{"formula": "a-HfO2 with a surface OH coverage of 6.7 per nm²", "case": "reaction AsH3 → AsH2* + H* (with the H going to the surface's O), 1.19 nm² of surface per supercell", "xc": "r2SCAN+rVV10", "remark": "one patch of a glass that a learned potential made; other bonds change too", "Bader charge of the reacting Hf atom at the transition state [e]": 2.67, "Bader charge of the reacting O atom at the transition state [e]": -1.26, "Bader charge of the reacting As atom at the transition state [e]": 0.14, "Bader charge of the reacting H atom at the transition state [e]": 0.33}